Computed values

Ca2FeSbO6 (space group P21/c), neutral He interstitial, 40-atom cell, from the pure elements by r2SCAN+rVV10 (remark: not the ground state; doubtful: it includes the strain energy of another functional's geometry) -> formation energy 1.67 eV
Mg5ZnO6 (space group P4/mmm, tetragonal), neutral point defect Zn_Mg (site 3 of 3), relative to the pure elements, supercell of 48 atoms by PET-OMAD-S (machine-learned potential) -> formation energy 2.85 eV
HfPdSi (space group Pnma), neutral Hf-on-Pd antisite, 24-atom cell, from the pure elements by SCAN+rVV10 (remark: doubtful: it includes the strain energy of another functional's geometry) -> formation energy 1.93 eV
Ca3Mg2Ag (space group C2/m, monoclinic), neutral point defect H_i, relative to the pure elements, supercell of 36 atoms by r2SCAN+rVV10 -> formation energy -0.49 eV
Hf2Ir5Pt (space group Pbam, orthorhombic), neutral point defect v_Ir (site 3 of 3), relative to the pure elements, supercell of 32 atoms by DFT-r2SCAN -> formation energy 3.00 eV
Zr8Ga4CN3 (space group P-3m1, trigonal), neutral point defect Ga_Zr (site 3 of 4), relative to the pure elements, supercell of 48 atoms by r2SCAN+SOC -> formation energy 3.00 eV
TaWS2Se2, neutral Se vacancy (next to 1 Ta and 2 W) in a sheet, 36-atom cell, from the pure elements by MS-PBEl (remark: doubtful: it includes the strain energy of another functional's geometry) -> formation energy 2.56 eV
Ti6FeIn2 (space group P-62m, hexagonal), neutral point defect Fe_In, relative to the pure elements, supercell of 27 atoms by DFT-r2SCAN -> formation energy 1.45 eV
Y5SbBi4 (space group Immm, orthorhombic), neutral point defect v_Bi (site 1 of 2), relative to the pure elements, supercell of 30 atoms by DFT-r2SCAN -> formation energy 3.22 eV
InGa4Al2As7 (space group R3m, rhombohedral), neutral point defect Al_Ga (site 4 of 4), relative to the pure elements, supercell of 42 atoms by DFT-r2SCAN -> formation energy -0.35 eV
KTlTeSe4 (space group Cm, monoclinic), neutral point defect v_Te, relative to the pure elements, supercell of 28 atoms by DFT-r2SCAN -> formation energy 1.41 eV
W2V2S7Se (space group P3m1, trigonal), neutral vanadium antisite on the W site (site 2 of 2), relative to the pure elements, supercell of 36 atoms by r2SCAN+D3(BJ) -> formation energy -0.17 eV
Li2CaGe (space group Fm-3m, cubic), neutral point defect v_Ge, relative to the pure elements, supercell of 64 atoms by DFT-r2SCAN -> formation energy 4.52 eV
Mg2CdZnO4 (space group P4/mmm), neutral Cd vacancy, 32-atom cell, from the pure elements by DFT (LDA) (remark: doubtful: it includes the strain energy of another functional's geometry) -> formation energy 3.80 eV
Cd4Zn3Se2Te5 (space group R3m, rhombohedral), neutral point defect v_Zn (site 1 of 3), relative to the pure elements, supercell of 42 atoms by r2SCAN+rVV10 (remark: doubtful: it includes the strain energy of another functional's geometry) -> formation energy 2.67 eV
Nb2WMoSi8 (space group Cmm2), neutral Si vacancy (next to 1 Mo, 1 Nb, 5 Si and 3 W), 36-atom cell, from the pure elements by DFT-HSE06 (remark: doubtful: it includes the strain energy of another functional's geometry) -> formation energy 3.37 eV
YRh5SnP2 (space group P4/mmm, tetragonal), neutral point defect N_i, relative to the pure elements, supercell of 36 atoms by rMS-RPBEl (remark: doubtful: it includes the strain energy of another functional's geometry) -> formation energy 0.97 eV
Ba8Bi5Te (space group I-4, tetragonal), neutral point defect Te_Bi (site 2 of 2), relative to the pure elements, supercell of 28 atoms by SevenNet-l3i5 (machine-learned potential) -> formation energy -1.66 eV
ScPtNiSn (space group F-43m, cubic), neutral point defect Sn_Pt, relative to the pure elements, supercell of 32 atoms by r2SCAN+rVV10 (remark: doubtful: it includes the strain energy of another functional's geometry) -> formation energy 2.57 eV
ordered Hf0.5Ti0.5Zn (space group P4/mmm, tetragonal), neutral point defect Ti_Hf, relative to the pure elements, supercell of 32 atoms by rVV10 (remark: doubtful: it includes the strain energy of another functional's geometry) -> formation energy -0.01 eV
RbNaMg2P2 (space group P4mm, tetragonal), neutral point defect v_P (site 1 of 2), relative to the pure elements, supercell of 24 atoms by DFT-PBEsol -> formation energy 3.23 eV
RbLi2InCl6 (space group R-3, rhombohedral), neutral point defect In_i, relative to the pure elements, supercell of 30 atoms by DFT (LDA) (remark: doubtful: it includes the strain energy of another functional's geometry) -> formation energy 0.91 eV
antiperovskite La3InN (space group Pm-3m), neutral In vacancy, 40-atom cell, from the pure elements by PET-OMat-S (machine-learned potential) -> formation energy 2.83 eV
ZrNiAuAl (space group P-6m2, hexagonal), neutral point defect v_Au, relative to the pure elements, supercell of 32 atoms by DFT-PBEsol -> formation energy 2.21 eV
ordered ScAs0.25Sb0.75 (space group Cmmm, orthorhombic), neutral point defect H_i, relative to the pure elements, supercell of 32 atoms by r2SCAN+D3(BJ)-ATM -> formation energy 1.01 eV
Sc6SiAs2Se3 (space group C2/m, monoclinic), neutral point defect v_Se (site 2 of 2), relative to the pure elements, supercell of 36 atoms by DFT-HSE06 (remark: doubtful: it includes the strain energy of another functional's geometry) -> formation energy 4.27 eV
GaAl6P4As3 (space group Imm2, orthorhombic), neutral point defect As_P (site 2 of 2), relative to the pure elements, supercell of 28 atoms by DFT (LDA) (remark: doubtful: it includes the strain energy of another functional's geometry) -> formation energy 0.23 eV
TiVAl2 (space group I4/mmm), neutral Ti-on-V antisite, 36-atom cell, from the pure elements by DFT-r2SCAN -> formation energy -0.24 eV
Cd2HgZn5S8 (space group P1, triclinic), neutral point defect v_Zn (site 4 of 5), relative to the pure elements, supercell of 32 atoms by r2SCAN+SOC -> formation energy 4.45 eV
TiPd6In (space group P4/mmm), neutral Pd vacancy (next to 2 In, 8 Pd and 2 Ti), 32-atom cell, from the pure elements by DFT-HSE06 (remark: doubtful: it includes the strain energy of another functional's geometry) -> formation energy 1.90 eV
Mn3CuAl4 (space group P4/mmm), neutral Al vacancy (next to 4 Al, 4 Cu and 4 Mn), 32-atom cell, from the pure elements by DFT-PBEsol -> formation energy 2.14 eV
VNi14Ge (space group P4/mmm), neutral O interstitial, 32-atom cell, from the pure elements by r2SCAN+rVV10 (remark: doubtful: it includes the strain energy of another functional's geometry) -> formation energy -0.02 eV